DFT results

[GGA-PBEsol] Pt1 Si1 Y2, (001)-oriented slab, roughly 7 angstroms thick, using the ordered phase's crystallographic axes, outermost yttrium atoms replaced by lanthanum: density of states within about 0.2 eV of the Fermi level = 0.369 states/eV per atom
[LDA] Ir2 Rh1 [I4/mmm], (100) surface plane, 4.0 Å thick film (remark: doubtful): density of states within about 0.2 eV of the Fermi level = 1.834 states/eV per atom
[GGA-PBEsol] Pd1 Pt1 Sc1 Zr1 [F-43m], (110) surface plane, 9.3 Å thick film: density of states within about 0.2 eV of the Fermi level = 0.953 states/eV per atom
[HSE06] Al3 Mn2 Ni1 [P4/mmm]: density of states within about 0.2 eV of the Fermi level = 0.330 states/eV per atom, spin polarisation near the Fermi level = -25.57 %, largest spin moment on one atom = 3.607 μB
[GGA-PBEsol] C2 N2 Nb1 Zr3 [R-3m], (11-20) surface plane, 6.4 Å thick film: density of states within about 0.2 eV of the Fermi level = 0.422 states/eV per atom
[vdW-DF3-opt1] B1 Pt2 [Pnnm], (010) surface plane, 11.2 Å thick film (remark: doubtful): density of states within about 0.2 eV of the Fermi level = 0.440 states/eV per atom
[r²SCAN] As2 Ca6 Ni1 [P-62m], (10-10) surface plane, 20.4 Å thick film: density of states within about 0.2 eV of the Fermi level = 0.491 states/eV per atom
[GGA-PBEsol] Ir3 Ru2 Zn1 [P4/mmm], (110) surface plane, 11.5 Å thick film: density of states within about 0.2 eV of the Fermi level = 0.976 states/eV per atom